Relaxed structures from a DFT study of HNMe2 adsorbed on fluorinated bixbyite Y2O3(111), with 9.3 F per nm²

They can include metastable forms and reference structures, such as a clean host or a free molecule. Learned potentials proposed many of the starting structures, and made any amorphous part.

A slab (C2F18H7NO63Y48), relaxed in r2SCAN+rVV10 with the first 40 atoms held:
139
Lattice="14.9658 0 0 -7.4829 12.9608 0 0 0 29" pbc="T T F"
O -0.028 6.558 5
O -1.793 9.699 5
O 1.81 9.658 5.001
O 3.585 6.307 5.317
O -3.818 6.697 5.316
O 0.222 12.912 5.317
O 9.199 3.11 5.449
O 7.665 6.412 5.45
O 10.955 0.029 5.457
O 5.573 3.434 5.451
O 2.027 3.454 5.459
O 9.457 9.473 5.458
Y 7.277 2.026 5.811
Y 9.565 5.29 5.811
Y 5.596 5.64 5.811
Y -0.003 8.639 5.75
Y -1.866 5.791 5.893
Y 3.393 8.45 5.894
Y -1.538 11.675 5.894
Y 11.103 2.109 6.04
Y 3.754 2.286 6.041
Y 1.62 5.535 6.039
Y 7.582 8.562 6.041
Y -3.504 8.785 6.039
Y 1.873 11.597 6.039
Y 0.318 2.337 6.259
Y -5.621 11.512 6.259
Y 5.294 12.068 6.259
O 1.976 0.774 6.368
O 13.301 1.325 6.368
O 7.161 10.857 6.368
O 5.379 0.816 6.641
O 11.563 4.25 6.64
O 5.496 7.889 6.642
O -0.355 4.382 6.806
O 3.86 10.463 6.805
O -3.515 11.072 6.805
O -1.696 7.598 7.076
O 1.743 7.694 7.076
O -0.058 10.624 7.076
O 7.551 2.281 7.985
O 5.68 5.307 7.971
O 9.224 5.394 7.981
O 11.059 1.891 8.207
O 3.578 2.444 8.213
O 7.792 8.616 8.212
O 1.983 5.157 8.347
O -4.045 8.645 8.348
O 2.048 12.114 8.341
O 0.323 2.216 8.429
O -5.743 11.557 8.418
O 5.407 12.133 8.425
Y 2.068 0.862 8.847
Y 11.04 4.177 8.833
Y 5.818 7.449 8.819
Y 5.595 1.317 8.901
Y 13.177 1.352 8.87
Y 7.202 10.739 8.856
Y 0.006 4.377 9.002
Y -3.713 10.755 8.995
Y 3.692 10.798 9.006
Y 9.132 1.184 9.128
Y 3.94 4.464 9.124
Y 9.358 7.295 9.131
Y 7.483 4.309 9.151
Y 1.857 7.303 9.195
Y -2.107 7.699 9.191
Y 0.233 10.919 9.187
O -3.499 12.892 9.615
F -0.001 0.007 9.706
O -1.966 3.467 9.684
O -0.195 6.565 9.683
O 1.925 9.538 9.705
O 5.446 9.507 9.668
O -1.737 9.84 9.681
O 7.261 0.04 9.756
O 11.285 6.225 9.833
O 3.918 6.673 9.829
O 5.68 3.282 9.903
O 9.34 3.313 9.952
O 7.416 6.407 9.968
O 1.942 1.198 11.14
O 7.601 10.662 11.142
O 12.922 0.997 11.171
O 0.19 4.284 11.285
O -3.926 10.685 11.313
O 3.764 11.015 11.343
O 9.463 0.948 11.381
O 3.558 4.272 11.363
O 9.38 7.707 11.379
O 1.818 7.459 11.51
O -1.958 7.651 11.51
O 0.081 10.82 11.48
O 5.581 1.137 11.601
F 5.662 7.566 11.643
O 7.472 4.271 11.712
F 11.199 4.282 11.658
Y 3.747 0.01 11.815
Y 5.627 9.82 11.821
Y 0.019 0.129 11.915
Y -1.718 3.148 11.897
Y -0.076 6.468 11.931
Y 1.899 9.693 11.942
Y -1.851 9.791 11.932
Y 7.438 0.004 11.985
Y 5.511 3.244 12.048
Y 3.643 6.407 12.018
Y -3.744 6.557 12.022
Y 9.3 3.127 12.09
Y 7.556 6.418 12.096
Y 9.309 9.754 12.242
Y 1.761 3.143 12.317
Y 11.245 0.009 12.351
O -0.077 2.05 12.915
F -1.84 5.312 12.941
F 3.805 8.723 12.929
F -0.007 8.654 13.038
F -1.991 11.816 12.996
F 5.857 11.823 12.987
F -5.706 11.991 13.023
F 11.268 2.225 13.12
F 5.478 5.459 13.089
F 9.434 5.514 13.111
F 7.43 8.696 13.137
F 7.694 1.969 13.223
F 3.623 2.131 13.195
F 1.854 5.34 13.225
F -3.836 8.653 13.227
F 1.869 11.82 13.191
N 3.939 12.867 14.883
H 3.082 10.954 15.031
H 10.541 0.341 15.145
H 13.468 0.276 15.137
H 12.455 1.723 15.122
H 4.857 11.002 15.115
C 3.937 11.5 15.423
C 12.517 0.694 15.468
H 3.896 11.495 16.519
H 12.491 0.674 16.563

A slab (C2F18H7NO63Y48), relaxed in r2SCAN+rVV10 with the first 40 atoms held:
139
Lattice="14.9658 0 0 -7.4829 12.9608 0 0 0 29" pbc="T T F"
O -0.028 6.558 5
O -1.793 9.699 5
O 1.81 9.658 5.001
O 3.585 6.307 5.317
O -3.818 6.697 5.316
O 0.222 12.912 5.317
O 9.199 3.11 5.449
O 7.665 6.412 5.45
O 10.955 0.029 5.457
O 5.573 3.434 5.451
O 2.027 3.454 5.459
O 9.457 9.473 5.458
Y 7.277 2.026 5.811
Y 9.565 5.29 5.811
Y 5.596 5.64 5.811
Y -0.003 8.639 5.75
Y -1.866 5.791 5.893
Y 3.393 8.45 5.894
Y -1.538 11.675 5.894
Y 11.103 2.109 6.04
Y 3.754 2.286 6.041
Y 1.62 5.535 6.039
Y 7.582 8.562 6.041
Y -3.504 8.785 6.039
Y 1.873 11.597 6.039
Y 0.318 2.337 6.259
Y -5.621 11.512 6.259
Y 5.294 12.068 6.259
O 1.976 0.774 6.368
O 13.301 1.325 6.368
O 7.161 10.857 6.368
O 5.379 0.816 6.641
O 11.563 4.25 6.64
O 5.496 7.889 6.642
O -0.355 4.382 6.806
O 3.86 10.463 6.805
O -3.515 11.072 6.805
O -1.696 7.598 7.076
O 1.743 7.694 7.076
O -0.058 10.624 7.076
O 7.551 2.281 7.985
O 5.679 5.307 7.971
O 9.224 5.394 7.981
O 11.059 1.891 8.207
O 3.578 2.444 8.212
O 7.792 8.616 8.212
O 1.983 5.157 8.347
O -4.045 8.646 8.348
O 2.048 12.114 8.341
O 0.323 2.216 8.429
O -5.743 11.557 8.419
O 5.407 12.133 8.425
Y 2.068 0.862 8.847
Y 11.04 4.177 8.833
Y 5.818 7.449 8.819
Y 5.595 1.317 8.901
Y 13.177 1.352 8.87
Y 7.202 10.739 8.856
Y 0.006 4.377 9.002
Y -3.713 10.755 8.995
Y 3.692 10.798 9.006
Y 9.132 1.184 9.128
Y 3.94 4.464 9.123
Y 9.358 7.295 9.131
Y 7.483 4.309 9.151
Y 1.857 7.303 9.195
Y -2.107 7.699 9.191
Y 0.234 10.919 9.187
O -3.499 12.893 9.615
F -0.001 0.007 9.706
O -1.966 3.467 9.684
O -0.195 6.565 9.683
O 1.925 9.538 9.705
O 5.446 9.507 9.668
O -1.737 9.841 9.681
O 7.261 0.04 9.756
O 11.286 6.226 9.832
O 3.918 6.673 9.829
O 5.68 3.282 9.903
O 9.339 3.314 9.952
O 7.416 6.407 9.967
O 1.942 1.198 11.141
O 7.601 10.663 11.142
O 12.922 0.997 11.172
O 0.19 4.284 11.285
O -3.926 10.685 11.313
O 3.764 11.015 11.343
O 9.464 0.948 11.381
O 3.558 4.272 11.363
O 9.38 7.707 11.379
O 1.818 7.459 11.51
O -1.958 7.651 11.51
O 0.081 10.82 11.481
O 5.581 1.137 11.602
F 5.662 7.566 11.643
O 7.472 4.271 11.712
F 11.199 4.283 11.657
Y 3.747 0.01 11.815
Y 5.627 9.82 11.821
Y 0.019 0.129 11.915
Y -1.718 3.148 11.897
Y -0.076 6.469 11.931
Y 1.9 9.693 11.943
Y -1.85 9.791 11.932
Y 7.438 0.004 11.985
Y 5.511 3.244 12.047
Y 3.643 6.407 12.018
Y -3.744 6.557 12.021
Y 9.3 3.128 12.089
Y 7.556 6.418 12.096
Y 9.309 9.754 12.242
Y 1.761 3.143 12.317
Y 11.246 0.009 12.351
O -0.077 2.05 12.915
F -1.84 5.312 12.941
F 3.806 8.724 12.93
F -0.007 8.655 13.038
F -1.991 11.816 12.996
F 5.856 11.821 12.988
F -5.706 11.991 13.023
F 11.268 2.227 13.119
F 5.478 5.459 13.089
F 9.434 5.514 13.111
F 7.43 8.696 13.137
F 7.695 1.97 13.223
F 3.623 2.131 13.195
F 1.854 5.34 13.225
F -3.836 8.653 13.227
F 1.87 11.821 13.191
N 3.946 12.883 14.884
H 13.483 0.24 15.135
H 10.56 0.382 15.146
H 12.511 1.715 15.091
H 3.04 10.996 15.063
H 4.816 10.996 15.122
C 3.916 11.522 15.438
C 12.545 0.691 15.456
H 3.89 11.53 16.534
H 12.517 0.692 16.552
